Simulation summary

intermediate of the gas-phase ligand exchange Ru(MeCp)2 + AlH3 → RuH(MeCp) + AlH2(MeCp), spin singlet, original and newly formed bonds coexisting by ωB97X-D3(BJ) -> Al–C distance (bond formed in the reaction) 2.00 angstrom, Mayer bond order of the Al–C bond formed in the reaction 1.06
gaseous AlMe(NEtMe), name: (ethylmethylamido)(methyl)aluminium by ωB97X-D3(BJ) -> distance from central Al to ligand C 1.972 angstrom, aluminum–nitrogen distance 1.789 angstrom, C–Al–N valence angle 117 degrees
the reactant complex of the gas-phase ligand exchange MoH2Cp2 + AlH3 → MoH3Cp + AlH2Cp, singlet by ωB97X-D3(BJ) -> Al–C distance (bond formed in the reaction) 3.28 angstrom, Mayer bond order of the Al–C bond formed in the reaction 0.03
gaseous AlH(CH3)2 by PBE0-D3(BJ) -> r(Al–C) between the central atom and the ligand 1.953 angstrom, r(Al–H) between the central atom and the ligand 1.594 angstrom, intrinsic atomic orbital (IAO) charge on the central Al 1.03 e, Bader atomic charge at the Al centre 2.27 e
product complex (PC) for the ligand exchange Al(CH3)3(g) + AlI3(g) → Al(CH3)2I(g) + Al(CH3)I2(g), 2S+1 = 1 by ωB97X-D3(BJ) -> Al–C distance (bond formed in the reaction) 1.93 angstrom, Mayer bond order of the Al–C bond formed in the reaction 1.18
the reactant complex of the gas-phase ligand exchange Ga(CH3)3 + Al(CH3)2Cl → Ga(CH3)2Cl + Al(CH3)3, singlet by ωB97X-D3(BJ) -> Al–C distance (bond formed in the reaction) 2.09 angstrom, Mayer bond order of the Al–C bond formed in the reaction 0.65
the product complex of the gas-phase reaction Al(CH3)3 + SiF(OSiH3)3 → Al(CH3)2F + Si(CH3)(OSiH3)3, singlet; second reactant: a molecular model of a fluoride; surface modeled: silica by ωB97X-D3(BJ) -> scissile Al–C bond distance 3.79 angstrom, Mayer bond order for the aluminum–carbon bond that undergoes cleavage in the reaction 0.00, scissile Si–F bond distance 2.85 angstrom, Mayer bond order for the silicon–fluorine bond that undergoes cleavage in the reaction 0.06, Al–F distance (bond formed in the reaction) 1.71 angstrom, Mayer bond order of the Al–F bond formed in the reaction 0.86
Ir (iridium) (space group Fm-3m, No. 225), Al-C pair (Al on Ir's site and interstitial C), 108 atoms in the defect-free supercell by r2SCAN meta-GGA -> Al–C distance in the lowest-energy configuration found 3.40 angstrom
gaseous Al(CH3)3 by PBE0-D3(BJ) -> r(Al–C) between the central atom and the ligand 1.957 angstrom, intrinsic atomic orbital (IAO) charge on the central Al 1.19 e, Bader atomic charge at the Al centre 2.30 e
gas-phase ligand exchange Ru(C2H5)Cp(CO)2 + AlH3 → RuH(C2H5)(CO)2 + AlH2Cp by ωB97X-D3(BJ) -> r_Al–C (new bond in product 2) 2.23 angstrom, MBO of the newly formed Al–C bond in product 2 1.88, partial atomic charge of aluminum in the second product (Hirshfeld method) 0.40 e
gaseous AlMe(NMe2)2⁻, doublet, anion of: bis(dimethylamido)(methyl)aluminium by ωB97X-D3(BJ) (remark: the ion is at best metastable) -> distance from central Al to ligand C 2.007 angstrom, distance from central Al to ligand N 1.854 angstrom, smallest C–Al–N bond angle 109 degrees, largest C–Al–N bond angle 115 degrees, angle between two Al–N bonds 106 degrees
gas-phase complex formed between Al(CH3)3 and cyclic OSiH2OSiH2OSiH2 before they react to yield Al(OSiH2OSiH2OSiH2CH3)(CH3)2, singlet; second reactant: a molecular model of a siloxane ring of three Si; surface modeled: silica by ωB97X-D3(BJ) -> scissile Al–C bond distance 1.98 angstrom, Mayer bond order for the aluminum–carbon bond that undergoes cleavage in the reaction 1.00, scissile Si–O bond distance 1.68 angstrom, Mayer bond order for the silicon–oxygen bond that undergoes cleavage in the reaction 0.93, Al–O distance (bond formed in the reaction) 2.03 angstrom, Mayer bond order of the Al–O bond formed in the reaction 0.35
the transition state of the gas-phase ligand exchange Nb(CH3)3Cl2 + AlH3 → NbH(CH3)2Cl2 + AlH2(CH3), singlet path by ωB97X-D3(BJ) -> d(Al–C) of the forming bond 2.38 angstrom, Mayer bond order between the bond-forming Al and C atoms 0.32
intermediate of the gas-phase ligand exchange Ru(EtCp)2 + Al(CH3)3 → Ru(EtCp)(CH3) + Al(EtCp)(CH3)2, spin singlet, original and newly formed bonds coexisting by ωB97X-D3(BJ) -> Al–C distance (bond formed in the reaction) 2.21 angstrom, Mayer bond order of the Al–C bond formed in the reaction 0.65
gaseous Al(tBu)2, name: bis(tert-butyl)aluminium by ωB97X-D3(BJ) -> distance from central Al to ligand C 2.014 angstrom, angle between two Al–C bonds 121 degrees
gaseous AlMe3(PH3), name: trimethyl(phosphine)aluminium by ωB97X-D3(BJ) -> distance from central Al to ligand C 1.973 angstrom, aluminum–phosphorus distance 2.557 angstrom, angle between two Al–C bonds 118 degrees, C–Al–P valence angle 98 degrees
transition state of the gas-phase ligand exchange Ru(EtCp)(dmpd) + AlH3 → RuH(EtCp) + AlH2(dmpd), singlet path, step 1 of 2; dmpd: 2,4-dimethylpentadienyl by ωB97X-D3(BJ) -> Al–C distance (bond formed in the reaction) 2.10 angstrom, Mayer bond order of the Al–C bond formed in the reaction 0.67
the reactant complex of the gas-phase reaction Al(CH3CH(CH3)O)(CH3)2 + cyclo[NHSiH2NHSiH2] → Al(cyclo[NSiH2NHSiH2])(CH3CH(CH3)O)(CH3) + CH4, singlet; second reactant: a molecular model of a silazane ring of two Si; surface modeled: silicon nitride by ωB97X-D3(BJ) -> scissile Al–C bond distance 1.97 angstrom, Mayer bond order for the aluminum–carbon bond that undergoes cleavage in the reaction 1.09, scissile H–N bond distance 1.01 angstrom, Mayer bond order for the hydrogen–nitrogen bond that undergoes cleavage in the reaction 0.90, Al–N distance (bond formed in the reaction) 2.02 angstrom, Mayer bond order of the Al–N bond formed in the reaction 0.51
reactant complex of the gas-phase reaction Al(CH3CH(CH3)O)(CH3)2 + SiF(OH)(OSiH3)2 → Al(OSiF(OSiH3)2)(CH3CH(CH3)O)(CH3) + CH4, singlet; second reactant: a molecular model of a silanol beside a fluoride; surface modeled: silica by ωB97X-D3(BJ) -> scissile Al–C bond distance 1.96 angstrom, Mayer bond order for the aluminum–carbon bond that undergoes cleavage in the reaction 1.14, scissile H–O bond distance 0.96 angstrom, Mayer bond order for the hydrogen–oxygen bond that undergoes cleavage in the reaction 0.90, Al–O distance (bond formed in the reaction) 1.97 angstrom, Mayer bond order of the Al–O bond formed in the reaction 0.47
the reactant complex of the gas-phase ligand exchange Al(CH3)2Cl + AlH(CH3)2 → AlH(CH3)Cl + Al(CH3)3, singlet by ωB97X-D3(BJ) -> Al–C distance (bond formed in the reaction) 4.04 angstrom, Mayer bond order of the Al–C bond formed in the reaction 0.00
gaseous AlEtCl2⁺, doublet, cation of: dichloro(ethyl)aluminium by ωB97X-D3(BJ) -> distance from central Al to ligand C 2.174 angstrom, distance from central Al to ligand Cl 2.026 angstrom, C–Al–Cl valence angle 109 degrees, angle between two Al–Cl bonds 142 degrees
gas-phase ligand exchange Al(CH3)2Cl + Al(CH3)2Cl → Al(CH3)Cl2 + Al(CH3)3 by ωB97X-D3(BJ) -> Al-C distance (reacting bond in the reactant) 1.94 Å, Al-C Mayer bond order (reacting bond in the reactant) 1.10, Al-Cl distance (reacting bond in the reactant) 2.11 Å, Al-Cl Mayer bond order (reacting bond in the reactant) 1.14, Hirshfeld charge on the Al in the reactant 0.58 e
the transition state of the gas-phase ligand exchange Co(CH2CHCH2)(CO)3 + Al(CH3)2Cl → CoCl(CO)3 + Al(CH2CHCH2)(CH3)2, singlet path, step 1 of 2 by ωB97X-D3(BJ) -> Al–C distance (bond formed in the reaction) 2.47 angstrom, Mayer bond order of the Al–C bond formed in the reaction 0.51
gaseous AlMe(OH)2, name: dihydroxo(methyl)aluminium by ωB97X-D3(BJ) -> aluminum–carbon distance 1.940 angstrom, distance from central Al to ligand O 1.699 angstrom, smallest C–Al–O bond angle 120 degrees, largest C–Al–O bond angle 124 degrees, angle between two Al–O bonds 117 degrees
first-order saddle point on the gas-phase ligand-exchange pathway from SiCl(CH3)3 + AlCl3 to SiCl2(CH3)2 + Al(CH3)Cl2, on the singlet surface by ωB97X-D3(BJ) -> d(Al–C) of the forming bond 1.99 angstrom, Mayer bond order between the bond-forming Al and C atoms 0.83
intermediate of the gas-phase ligand exchange Sc(MeCp)3 + AlH3 → ScH(MeCp)2 + AlH2(MeCp), spin singlet, original and newly formed bonds coexisting by ωB97X-D3(BJ) -> Al–C distance (bond formed in the reaction) 2.11 angstrom, Mayer bond order of the Al–C bond formed in the reaction 0.82
gas-phase proton-transfer reaction Al(CH3)3 + HCl → Al(CH3)2Cl + CH4 by ωB97X-D3(BJ) -> length of the reacting Al–C bond in the first reactant 1.96 angstrom, Mayer bond order of the reacting Al-C bond in the first reactant 1.05, Hirshfeld partial charge on the Al atom of the first reactant 0.59 e, length of the reacting H–Cl bond in the second reactant 1.28 angstrom, Mayer's bond order for the reacting hydrogen-chlorine bond in the second-listed reactant 0.99
gaseous Al(CH3)2I by PBE0-D3(BJ) -> r(Al–C) between the central atom and the ligand 1.943 angstrom, r(Al–I) between the central atom and the ligand 2.497 angstrom, intrinsic atomic orbital (IAO) charge on the central Al 0.97 e, Bader atomic charge at the Al centre 2.25 e
gas-phase ligand-exchange intermediate (reactants In(CH3)3 + Al(CH3)2Cl, products In(CH3)2Cl + Al(CH3)3), spin singlet, original and newly formed bonds coexisting by ωB97X-D3(BJ) -> Al–C distance (bond formed in the reaction) 2.11 angstrom, Mayer bond order of the Al–C bond formed in the reaction 0.68
gaseous AlMe(OH2)⁺, doublet, cation of: aqua(methyl)aluminium by ωB97X-D3(BJ) -> aluminum–carbon distance 1.940 angstrom, aluminum–oxygen distance 1.939 angstrom, C–Al–O valence angle 104 degrees
gas-phase reaction Al(CH3)3 + Si(OOH)(OSiH3)3 → Al(OOSi(OSiH3)3)(CH3)2 + CH4, second reactant: a molecular model of a hydroperoxide; surface modeled: silica by ωB97X-D3(BJ) -> length of the reacting Al–C bond in the first reactant 1.96 angstrom, Mayer bond order of the reacting Al-C bond in the first reactant 1.05, Hirshfeld partial charge on the Al atom of the first reactant 0.59 e, length of the reacting H–O bond in the second reactant 0.97 angstrom, Mayer's bond order for the reacting hydrogen-oxygen bond in the second-listed reactant 0.96
gaseous Al(iBu)Cl2⁺, doublet, cation of: dichloro(isobutyl)aluminium by ωB97X-D3(BJ) -> distance from central Al to ligand C 2.160 angstrom, distance from central Al to ligand Cl 2.043 angstrom, smallest C–Al–Cl bond angle 108 degrees, largest C–Al–Cl bond angle 112 degrees, angle between two Al–Cl bonds 134 degrees